Calculated properties

When a neutral Pd vacancy (site 1 of 3) in Pt3Pd5 in R-3m (32-atom cell, Pt-rich) is calculated with r²SCAN+SOC (remark: doubtful: it includes the strain energy of another functional's geometry), the E_form is 1.02 eV.
We ran AM05 on a neutral Se interstitial in BaO12Sc2Se4 in P-1 (pure-element reservoirs, 38-atom supercell) (remark: doubtful: it includes the strain energy of another functional's geometry) and found that its E_form is 2.40 eV.
We ran HSE06 on a neutral Ta vacancy (next to 4 Mo and 4 Ta) in Mo5Ta3 in R3m (supercell size: 32 atoms, chemical potential limit: Ta-rich) (remark: doubtful: it includes the strain energy of another functional's geometry) and found that its E_form is 3.82 eV.
When a neutral Zr vacancy (site 1 of 2) in La4Zr3O12 in R-3 (38-atom cell, from the pure elements) is calculated with BLYP (remark: doubtful: it includes the strain energy of another functional's geometry), the E_form is 15.51 eV.
We ran r²SCAN on a neutral Cu vacancy (site 1 of 3) in Cu9LaSr2 in C2/m (pure-element reservoirs, 36-atom supercell) and found that its E_form is 0.74 eV.
We ran BEEF-vdW on a neutral Y vacancy (site 2 of 2) in ordered YTe0.5Se0.5 in R3m (pure-element reservoirs, 28-atom supercell) (remark: doubtful: it includes the strain energy of another functional's geometry) and found that its E_form is 1.33 eV.
We ran PBEsol on neutral antisite Ga on the Cu sublattice (5-fold site) in Ca2Cu3Ga4Zn in P-4m2 (pure-element reservoirs, 30-atom supercell) and found that its E_form is -0.26 eV.
When a neutral O interstitial in ordered PbSe0.25Te0.75 in Pmmm (pure-element reservoirs, 32-atom supercell) is calculated with MACE-MPA-0 (machine-learned potential), the E_form is -0.97 eV.
When a neutral Pt vacancy (site 5 of 5) in Mg3Pt12Bi in P4/mmm (32-atom cell, from the pure elements) is calculated with HSE06 (remark: doubtful: it includes the strain energy of another functional's geometry), the E_form is 0.99 eV.
When a neutral Nb vacancy in N2Nb3 in R-3c (supercell size: 40 atoms, chemical potential limit: Nb-rich) is calculated with PET-OMat-S (machine-learned potential), the E_form is 1.72 eV.
When a neutral Cd vacancy (site 4 of 6) in Cd6Zn2SSe7 in P3m1 (48-atom cell, from the pure elements) is calculated with r²SCAN+D3(BJ)-ATM (remark: doubtful: it includes the strain energy of another functional's geometry), the E_form is 3.71 eV.
When a neutral Se vacancy in a sheet of ordered GeS0.5Se0.5 (pure-element reservoirs, 32-atom supercell) is calculated with LDA (remark: doubtful: it includes the strain energy of another functional's geometry), the E_form is 2.11 eV.